Calculated properties

- SiOCH model surface of methylated a-SiO₂ (2.8 Si-CH₃/nm², 1.4 OH/nm²), reaction O-H* + Ru(EtCp)2 → O-Ru(EtCp)* + EtCpH (Ru(EtCp)2 = bis(ethylcyclopentadienyl)ruthenium) at a full inhibitor layer of bis(dimethylamino)dimethylsilane (bound by SiMe2(NMe2)2 + H* → SiC4H12N* + C2H7N; 0.7 per nm²), supercell area of 1.45 nm²: optB88-vdW//r²SCAN+rVV10 (remark: not checked against measurements; one patch of a glass that a learned potential made; the slab may have a lower form) ΔE_r for forming the adsorbed products from the non-interacting reactants 0.47 eV, energy of the separated products relative to the separated reactants 2.01 eV
- GaN(0001) with 0.75 ML OH + 0.25 ML H₂O on the surface Ga atoms, aniline adsorbed, cell footprint 1.05 nm², gas pressure set to 10 Pa: transition-state theory on optB88-vdW//r²SCAN+rVV10 (remark: not checked against measurements; the polar slab has an unscreened field; the slab has a lower form) log10(θ) at adsorption-desorption equilibrium for the intact molecule, 250 °C, reactions ignored -6.1
- ZrO₂ in the polar orthorhombic Pca2_1 phase, monodomain (011) film at a biaxial strain of +2%, Voigt axes set with 1 on the long axis and 3 on the polarization vector counted from the fluorite structure: r2SCAN (remark: not checked against measurements) effective piezoelectric coefficient d33,f of a clamped film along the film normal -3.21 pm/V
- C at the Σ7 (321)[-111] symmetric tilt grain boundary in bcc W, interstitial, 2.66 solute atoms per nm²: r2SCAN minimum C-W distance 2.12 Å, net Bader charge of the C solute atom -1.53 e, extra boundary-normal displacement of the grains compared with the clean boundary (positive = expansion) 0.07 Å
- CNH(a) → NH(a) + C(a), Al₃Ta(110), Al termination: RPBE//rev-vdW-DF2 E_a from the adsorbed reactant 0.90 eV
- zinc-blende Si₀.₅Ge₀.₅, Pt_Si, alloy with ordered site occupancies, energetically preferred defect structure taken separately for each charge: HSE06 (remark: the same atoms are lower as another defect; the spin is unsure; not checked against measurements) E(+/0) - E_VBM 0.26 eV, dε(+1/0)/dP, referenced to the VBM -5 meV/GPa, pressure coefficient of the (+1/0) transition level relative to the conduction band, as depth below the CBM -12 meV/GPa
- (111) surface of iridium with 25% of its fcc hollows occupied by oxygen in a 2×2 superstructure, surface Ir atom (bonded to H and 9 Ir; 1.2 Å below the adsorbate-free surface's top heavy atom) beside reacted PH3 (split into HP (on Ir and O), OH (with O from the slab, with no bond to the surface) and H (on Ir)), 0.98 nm⁻² coverage: r²SCAN on r²SCAN+rVV10 geometries (remark: other products may be lower) Bader charge on Ir in the ground state -0.03 e, QTAIM charge of Ir in the presence of the core hole, including the hole's charge -0.19 e
- gaseous GaMe2(NH2), name: amidodimethylgallium: ωB97X-D3(BJ) vibrational zero-point energy 2.651 eV
- wet-etch step in which aqueous HF₂⁻ breaks the Si-N bond of the SiCN cluster model Si(CH₂SiH₃)(OH)₂-NHSiH₃, 3 added explicit waters, c(etchant) = 1 mol/L, along the associative path: r²SCAN-D4/SMD//B3LYP-D4 (remark: this method missed its lab check; ωB97M-V's Si-N barriers are far below those from measured etch rates) Δ‡G at 25 °C (greatest increase from the reactants or any preceding local minimum) 58.2 kJ mol⁻¹, log10 of the per-bond transition state theory rate in s⁻¹ at 25 °C in 1 M etchant 2.6
- amorphous Al2O3 with 7.2 F per nm², surface O atom (bonded to 2 Al, and to B of the adsorbate; 2.0 Å below the adsorbate-free surface's top heavy atom) beside intact adsorbed BF3, coverage 0.90 per nm²: PBEsol ΔSCF on r²SCAN+rVV10 geometries (remark: its lab check passed, but had no case like this; one small patch, and a learned potential made the glass; the surface is metastable, as it has a lower form; a bond of the surface opens) oxygen 1s ionisation energy referred to the adsorbate-free surface's vacuum level after calibration against a single measured line 538.48 eV, E_B(O 1s) − E_B(substrate O 1s) 0.74 eV
- extra La atom in hydrogenated amorphous silicon carbide (SiC:H) with 42% H, most stable site in each amorphous cell, cell-averaged: r2SCAN (remark: not checked against measurements; the glass is a bond-switching model; charge or spin leaves the guest in some cells) E(+/0) - E_VBM 1.99 eV
- gallium-doped Hf₀.₇₅Zr₀.₂₅O₂, monoclinic P21/c polymorph, 6.25% cation-site substitution, 1.56% of O sites vacant as compensation, 0 GPa, Hf₂₃Zr₇Ga₂O₆₃ quasirandom supercell, single configuration: HSE06 (remark: not checked against measurements) minimum pseudocubic lattice parameter 5.132 Å, b_pc (a_pc ≤ b_pc ≤ c_pc) 5.151 Å, length of the longest pseudocubic cell edge 5.312 Å
- TaN (P-6m2), Ta migration by the vacancy mechanism, self-diffusion: r2SCAN defect relaxation volume in the ground state -4.2 Å3, saddle-point relaxation volume -1.1 Å3
- Al/Ni-terminated Cmmm Ni5Al3(001) with a flat, clean surface, cut with its top layer 1.86 Å above the next (Al/Ni) layer, termination variant 1, primitive surface cell, with the a axis shorter than b: r2SCAN top interlayer relaxation Δd_12 (negative = contraction) -1.0 %
- bare Si(100), with buckled dimers (p(2×2)), one impact of a neutral 25 eV He atom, incident along the normal, on a line that passes 1.79 Å from Si at the top and 0.84 Å from Si 1.4 Å below the top, slab at 0 K: r2SCAN (remark: not checked against measurements; a longer run might end differently; one trajectory, not a mean) lasting energy change (of the relaxed slab holding the He and whatever left it, at rest, over the untouched slab and the free projectile) 2.35 eV
- the gas-phase addition MoOCl3 + BH3 → MoH(BH2O)Cl3: transition-state theory with Eckart tunneling on PW6B95-D3(BJ)//ωB97X-D3(BJ) (remark: not checked against measurements; part of the path wasn't followed, so the barrier may be higher; overstated, as the saddle lies below the reactants; may be far slower at low pressure) log10 of the bimolecular rate constant in cm³/(molecule·s) at 100 °C (high-pressure limit) -11.0, log10 of the bimolecular rate constant in cm³/(molecule·s) at 200 °C (high-pressure limit) -11.6, log10 of the bimolecular rate constant in cm³/(molecule·s) at 300 °C (high-pressure limit) -11.9, log10 of the bimolecular rate constant in cm³/(molecule·s) at 400 °C (high-pressure limit) -12.1